DFT results

DFT (r2SCAN) run on Sr3Pd2Zn9 (space group Immm) finished: reflectivity at 450 nm = 56 %, reflectivity at 550 nm = 71 %, reflectivity at 633 nm = 71 %, reflectivity at 650 nm = 71 %
DFT (r2SCAN) run on SnAl3In2Ba5 (space group No. 187) finished: reflectivity at 450 nm = 48 %, reflectivity at 550 nm = 47 %, reflectivity at 633 nm = 50 %, reflectivity at 650 nm = 50 %
DFT (r2SCAN) run on RhScY (space group No. 11) finished: reflectivity at 450 nm = 47 %, reflectivity at 550 nm = 41 %, reflectivity at 633 nm = 50 %, reflectivity at 650 nm = 53 %
DFT (r2SCAN) run on Y2TiPt3Si4 (space group P-4m2) finished: reflectivity at 450 nm = 46 %, reflectivity at 550 nm = 48 %, reflectivity at 633 nm = 54 %, reflectivity at 650 nm = 54 %
DFT (r2SCAN) run on CuPd2Ge4 (space group No. 166) finished: reflectivity at 450 nm = 65 %, reflectivity at 550 nm = 67 %, reflectivity at 633 nm = 65 %, reflectivity at 650 nm = 66 %
DFT (r2SCAN) run on ScZrAu2Zn2 (space group P-3m1) finished: reflectivity at 450 nm = 53 %, reflectivity at 550 nm = 52 %, reflectivity at 633 nm = 53 %, reflectivity at 650 nm = 53 %
DFT (r2SCAN) run on Au6PdMg (space group No. 69) finished: reflectivity at 450 nm = 48 %, reflectivity at 550 nm = 54 %, reflectivity at 633 nm = 64 %, reflectivity at 650 nm = 67 %
DFT (r2SCAN) run on AlAu2La8 (space group No. 44) finished: reflectivity at 450 nm = 62 %, reflectivity at 550 nm = 67 %, reflectivity at 633 nm = 68 %, reflectivity at 650 nm = 68 %